Simulation summary

Compound, Case, Theory, Remark, G(top) − G(bottom) at 25 °C for the two points that set the ωB97M-V barrier [kJ mol⁻¹]
aqueous cleavage of the Ti-N bond of Ti(NH2)3-NHTi(NH2)3 (a cluster model of a nitrogen-rich nitride of Ti) by OH⁻, "with 3 extra water molecules treated explicitly, 1 mol L⁻¹ etchant, via hydrolysis", B3LYP-D4/C-PCM, "this method missed its lab check; the metal has fewer neighbors than in many solids, so may react far more easily than its film; the metal may hold too few waters; ωB97M-V's barriers on metals are below measured ones; forms with a further bridge, which can be much lower, were left out", 34.8
aqueous cleavage of the Si-O bond of Si(CH(CH3)2)(OH)2-OSiH3 (a cluster model of a low-k film or a silane's monolayer) by HF2⁻, "plus 3 explicit H2O, etchant conc. 1 M, proceeding associatively", B3LYP-D4/C-PCM, this method missed its lab check, 73.8
aqueous cleavage of the Si-O bond of Si(CH3)3-OSi(OH)3 (a cluster model of a silylated oxide or low-k film) by HF2⁻ with NH4⁺, "3 additional explicit water molecules, 1 M preassociated etchant, direct pathway without adduct formation", B3LYP-D4/C-PCM, this method missed its lab check, 91.1
aqueous cleavage of the Si-Si bond of SiH-Si across the dimer of a nine-atom cage cut from Si(100) and capped with H (a cluster model of silicon) by F⁻, "plus 3 explicit H2O, etchant conc. 1 M, proceeding associatively", B3LYP-D4/C-PCM, this method missed its lab check, 100.9
the aqueous cleavage of the Si-O bond of Si(OH)3-OAl(OH)3⁻ (a cluster model of a silicate of Al) by acid hydrolysis with H3O⁺, "3 further explicit waters, etchant at 1 mol/L, associative path", B3LYP-D4/C-PCM, "this method missed its lab check; the metal has fewer neighbors than in many solids, so may react far more easily than its film; the metal may hold too few waters; forms with a further bridge, which can be much lower, were left out", 102.4
"cleavage of the Zn–O bond of the Zn(OH)(H2O)2–OZn(OH)(H2O)2 cluster by HF in aqueous solution (model of In, Ga, Zn or Sn oxide, e.g. IGZO or ITO)", "3 additional explicit H₂O, etchant at 1 mol L⁻¹, path starting with binding of the new group at the metal center", B3LYP-D4/C-PCM, "this method missed its lab check; the metal has fewer neighbors than in many solids, so may react far more easily than its film; the metal may hold too few waters; ωB97M-V's barriers on metals are below measured ones; forms with a further bridge, which can be much lower, were left out", 46.8
the aqueous cleavage of the Si-O bond of Si(CH3)2(OH)-OH (a cluster model of a low-k organosilicate) by HF with H3O⁺, "3 further explicit waters, etchant at 1 mol/L, its parts already together, direct path with no adduct", B3LYP-D4/C-PCM, this method missed its lab check, 61.7
aqueous-phase Si–O hydrolysis of the borosilicate glass model Si(OH)3–OB(OH)2 with H3O⁺ as the acid, "plus 3 explicit H2O, etchant conc. 1 M, proceeding associatively", B3LYP-D4/C-PCM, "this method missed its lab check; probably too high, as the hydronium must stay beside the bond", 90.0
rupture of the Ge–H bond of the Ge model cluster GeH(GeH3)(OH)–H by HF(aq), "3 additional explicit water molecules, 1 M etchant, direct pathway without adduct formation", B3LYP-D4/C-PCM, this method missed its lab check; ωB97M-V's barriers for Ge and SiGe are far above those from measured etch rates, 122.5
oxidation of the Ge-Sn bond in the GeSn cluster model GeH2(OH)-SnH3 by aqueous peracetic acid, "concerted oxidation with 3 additional explicit waters, etchant concentration 1 mol L⁻¹", B3LYP-D4/C-PCM, "this method missed its lab check; B3LYP-D4 and ωB97M-V disagree, so the saddle may be misplaced", 92.1
H3PO4-mediated Si–O bond hydrolysis in Si(OH)F2–OSi(OH)3 (SiO2 cluster model) in water, "plus 3 explicit H2O, etchant conc. 1 M, proceeding associatively", B3LYP-D4/C-PCM, this method missed its lab check, 42.7
Si–Sn bond oxidation in SiH2(OH)-SnH3 (SiGeSn cluster model) by aqueous H2O2, "3 more waters included explicitly, 1 mol dm⁻³ etchant, oxidation proceeds stepwise", B3LYP-D4/C-PCM, this method missed its lab check; a lower path may exist, 71.5
the aqueous cleavage of the Si-Si bond of Si(OSiH3)2(SiH3)-SiH3 (a cluster model of silicon under its native oxide) by water, "3 further explicit waters, in pure water, direct path with no adduct", B3LYP-D4/C-PCM, this method missed its lab check, 108.5
the aqueous cleavage of the Sn-O bond of Sn(OH)2F-OSn(OH)3 (a cluster model of SnO2) by F⁻, "3 further explicit waters, etchant at 1 mol/L, a path on which the metal first binds the new group", B3LYP-D4/C-PCM, "this method missed its lab check; the metal has fewer neighbors than in many solids, so may react far more easily than its film; the metal may hold too few waters; ωB97M-V's barriers on metals are below measured ones; forms with a further bridge, which can be much lower, were left out", 54.6
aqueous cleavage of the Si-O bond of Si(OSiH3)3-OH (a cluster model of SiO2) by OH⁻, "plus 3 explicit H2O, etchant conc. 1 M, proceeding associatively", B3LYP-D4/C-PCM, this method missed its lab check, 82.1
reaction of the OH⁻ anion with Si(OH)2F–OSiH3 (model compound for SiO2) that cleaves the Si–O linkage in water, "no further explicit waters, etchant at 1 mol/L, associative path", B3LYP-D4/C-PCM, "this method missed its lab check; with so few waters the separated reactants lie too high, so the etchant seems too reactive", 66.5